First-principles data

vacancy of S in free-standing monolayer WSSe (Janus 2H) by HSE06 -> most stable charge with Fermi level in mid gap 0.00 e, highest stable charge 0.00 e, lowest stable charge -1 e
C on Se's site beside a vacancy of Se across the layer in free-standing monolayer 2H-WSe2 by dielectric-dependent range-separated hybrid r2SCAN (remark: a charge is only barely stable) -> most stable charge with Fermi level in mid gap 0.00 e, highest stable charge 1 e, lowest stable charge -1 e
Ta substituting for Mo in free-standing monolayer 2H-MoS2 by HSE06 -> most stable charge with Fermi level in mid gap -1 e, highest stable charge 0.00 e, lowest stable charge -1 e
an adatom of Mg on free-standing monolayer h-BN by rev-vdW-DF2 -> most stable charge with Fermi level in mid gap 0.00 e
Sb on Sn's site beside a vacancy of S in free-standing monolayer 1T-SnS2 by r2SCAN+rVV10 -> most stable charge with Fermi level in mid gap 1 e
Ge substituting for S in free-standing monolayer 1T-HfS2 by r2SCAN+rVV10 (remark: a further charge may be stable) -> most stable charge with Fermi level in mid gap 2 e
substitutional Si at an inner N site in a freestanding MoSi2N4 monolayer by r2SCAN+rVV10 -> most stable charge with Fermi level in mid gap -1 e
Nb_Mo-V_Te defect pair in a free-standing 2H-MoTe2 monolayer by rev-vdW-DF2 -> most stable charge with Fermi level in mid gap -1 e
I substituting for S in free-standing monolayer 2H-WS2 by dielectric-dependent range-separated hybrid r2SCAN (remark: a further charge may be stable) -> most stable charge with Fermi level in mid gap 1 e, highest stable charge 1 e, lowest stable charge -1 e
S-for-Mo substitution in a suspended 2H Janus MoSSe monolayer by HSE06 -> most stable charge with Fermi level in mid gap 0.00 e, highest stable charge 1 e, lowest stable charge -1 e
freestanding 1T-ZrSe2 monolayer with one Se adatom by HSE06 -> most stable charge with Fermi level in mid gap 0.00 e, only stable charge 0.00 e
Co on Mo's site in free-standing monolayer 2H-MoSe2 by r2SCAN+rVV10 -> most stable charge with Fermi level in mid gap 0.00 e
Ni substitutional at the Se site of freestanding single-layer InSe by dielectric-dependent range-separated hybrid r2SCAN -> most stable charge with Fermi level in mid gap 0.00 e, highest stable charge 1 e, lowest stable charge -1 e
Hf substituting for Zr in free-standing monolayer 1T-ZrS2 by r2SCAN+rVV10 -> most stable charge with Fermi level in mid gap 0.00 e
N substituting for Se in free-standing monolayer 1T-SnSe2 by HSE06 -> most stable charge with Fermi level in mid gap 1 e, highest stable charge 1 e, lowest stable charge -1 e
interstitial C inside the layer in free-standing monolayer 1T-PtSe2 by HSE06 -> most stable charge with Fermi level in mid gap 0.00 e, highest stable charge 1 e, lowest stable charge -1 e
an adatom of H on free-standing monolayer PdS2 (pentagonal) by r2SCAN+rVV10 -> most stable charge with Fermi level in mid gap 0.00 e
freestanding 1T-PtS2 monolayer with one O adatom by rev-vdW-DF2 -> most stable charge with Fermi level in mid gap 0.00 e
S-for-Ge substitution in suspended single-layer GeS with puckered (phosphorene-like) structure by HSE06 (remark: a charge is only barely stable) -> most stable charge with Fermi level in mid gap 0.00 e, highest stable charge 2 e, lowest stable charge -2 e
O on an inner site of S in free-standing monolayer TiS3 by rev-vdW-DF2 -> most stable charge with Fermi level in mid gap 0.00 e
Bi on Ga's site in free-standing monolayer GaSe by HSE06 (remark: a charge is only barely stable) -> most stable charge with Fermi level in mid gap 0.00 e, highest stable charge 2 e, lowest stable charge -1 e
Cl on S's site in free-standing monolayer SnS (puckered) by rev-vdW-DF2 -> most stable charge with Fermi level in mid gap 1 e